DFT results

When interstitial C near the interface between nitrided SiO2 and the polar faces of 4H-SiC (0.6 Å into the amorphous SiO2 from interface 2, the C face, (000-1), of 4H-SiC against nitrided SiO2, bonded to 1 N + 1 O + 1 Si at charge +2, bonded to 1 N + 1 O + 2 Si at charge -2) is calculated with HSE06 (remark: one site in one model; one charge is only metastable; includes a wider rearrangement of the stack; its depth differs with its charge; this method missed its lab check; includes rebonding), the fixed-geometry +1 → 0 level above the valence-band edge of 4H-SiC is 1.78 eV, the E_relax after vertical transition (+1 → 0) is 2.36 eV and the ΔQ (+1/0) is 14.1 amu^½ Å.